Computed values

[r2SCAN with semicore states] glassy InGaZnO4, Ga atom (bonded to 4 O at 1.82 to 1.84 Å), undefected host, quenched structure no. 7 (remark: such values missed their lab check; a learned potential made the glass): quadrupole interaction constant C_Q of the ⁷¹Ga nucleus = -5.6 MHz
[HSE06 on r2SCAN geometries] glassy Ga2O3, Ga atom (bonded to 6 O; to 5 O without the defect; 3.71 Å from the defect) at an O vacancy holding one H (charge +1; as H on metal; the missing O was bonded to 3 Ga; nearest metals Ga at 1.9 Å, Ga at 2.2 Å, Ga at 2.3 Å, Ga at 3.3 Å and Ga at 3.7 Å) (remark: such values missed their lab check; a learned potential made the glass): quadrupole interaction constant C_Q of the ⁷¹Ga nucleus = 13.6 MHz
[LAK on r2SCAN geometries] amorphous 1:3:2 indium-gallium-zinc oxide, Ga atom (bonded to 4 O; 3.68 Å from the defect) at interstitial H (charge -1; as H on metal; nearest metals Ga at 1.6 Å, Ga at 2.4 Å, Zn at 2.4 Å, Ga at 2.8 Å and Zn at 2.9 Å) (remark: such values missed their lab check; a learned potential made the glass; usually not the lowest form at this charge; includes a lasting rearrangement of the glass): quadrupole interaction constant C_Q of the ⁷¹Ga nucleus = -16.7 MHz
[r2SCAN with semicore states] amorphous 3:2:1 indium-gallium-zinc oxide, Ga atom (bonded to 4 O at 1.83 to 1.87 Å), undefected host, quenched structure no. 1 (remark: such values missed their lab check; a learned potential made the glass): quadrupole interaction constant C_Q of the ⁷¹Ga nucleus = -16.4 MHz
[HSE06 on r2SCAN geometries] amorphous 2:1:2 indium-gallium-zinc oxide, Ga atom (bonded to 4 O; 3.10 Å from the defect) at interstitial H (charge -1; as a hydroxyl; nearest metals Zn at 2.5 Å, In at 2.6 Å, Ga at 2.6 Å, Zn at 2.6 Å and Zn at 2.7 Å) (remark: such values missed their lab check; a learned potential made the glass; it may ionize in a larger cell; metals trap two of the electrons, and in HSE06 such forms are almost never as stable as charge +1; the sign means little, as η is near 1): quadrupole interaction constant C_Q of the ⁷¹Ga nucleus = -14.2 MHz
[HSE06 on r2SCAN geometries] amorphous In-Ga-Zn oxide (In:Ga:Zn = 1:2:1), Ga atom (bonded to 4 O; 2.83 Å from the defect) at an O vacancy holding one H (charge +1; as H on metal; the missing O was bonded to 1 In, 1 Ga and 1 Zn; nearest metals Ga at 1.8 Å, In at 2.1 Å, Zn at 2.5 Å, Ga at 2.8 Å and Zn at 3.4 Å) (remark: such values missed their lab check; a learned potential made the glass): quadrupole interaction constant C_Q of the ⁷¹Ga nucleus = 21.5 MHz
[LAK on r2SCAN geometries] amorphous In-Ga-Zn oxide (In:Ga:Zn = 2:1:1), Ga atom (bonded to 4 O; 2.70 Å from the defect) at interstitial H (charge -1; as H on metal; nearest metals Zn at 1.6 Å, In at 2.1 Å, Ga at 2.7 Å, Zn at 2.8 Å and In at 3.2 Å) (remark: such values missed their lab check; a learned potential made the glass; usually not the lowest form at this charge): quadrupole interaction constant C_Q of the ⁷¹Ga nucleus = 14.0 MHz
[HSE06 on r2SCAN geometries] amorphous In-Ga-Zn oxide (In:Ga:Zn = 1:4:1), Ga atom (with a share of the trapped electrons; neighbours O at 1.90, 1.90 and 1.91 Å; nearest metal Ga at 2.46 Å; 1.57 Å from the defect) at an O vacancy (charge 0; the missing O was bonded to 1 In and 2 Ga; nearest metals Ga at 1.3 Å, Ga at 1.6 Å, In at 2.2 Å, In at 3.4 Å and Ga at 3.4 Å) (remark: such values missed their lab check; a learned potential made the glass; the sign means little, as η is near 1): quadrupole interaction constant C_Q of the ⁷¹Ga nucleus = 19.9 MHz, EFG tensor asymmetry = 0.88
[LAK on r2SCAN geometries] amorphous 2:2:1 indium-gallium-zinc oxide, Ga atom (bonded to 4 O at 1.81 to 1.89 Å), undefected host, quenched structure no. 5 (remark: such values missed their lab check; a learned potential made the glass): quadrupole interaction constant C_Q of the ⁷¹Ga nucleus = 6.9 MHz
[HSE06 on r2SCAN geometries] amorphous In-Ga-Zn oxide (In:Ga:Zn = 1:1:4), Ga atom (bonded to 4 O; 3.43 Å from the defect) at an O vacancy holding two H (charge +2; as one H on metal and a hydroxyl; the missing O was bonded to 2 Ga and 1 Zn; nearest metals Ga at 1.8 Å, Zn at 1.9 Å, Ga at 2.0 Å, Ga at 3.2 Å and Ga at 3.4 Å) (remark: such values missed their lab check; a learned potential made the glass): quadrupole interaction constant C_Q of the ⁷¹Ga nucleus = 35.1 MHz
[r2SCAN with semicore states] indium gallium oxide (amorphous, 3 In per 1 Ga), Ga atom (bonded to 4 O at 1.83 to 1.88 Å) (the higher in coupling of 2 such), undefected host, quenched structure no. 2 (remark: such values missed their lab check; a learned potential made the glass): quadrupole interaction constant C_Q of the ⁷¹Ga nucleus = 19.7 MHz